Calculated properties

1. BaPdSn₃ (100) surface (No. 107): r2SCAN meta-GGA WF 3.70 eV
2. NbRuB (001) surface (No. 51): r2SCAN meta-GGA WF 4.82 eV
3. NbRhSi (001) surface (No. 62): r2SCAN meta-GGA WF 4.03 eV
4. Sc2CuGa8 (P4/mmm), (112) surface: r2SCAN meta-GGA WF 4.24 eV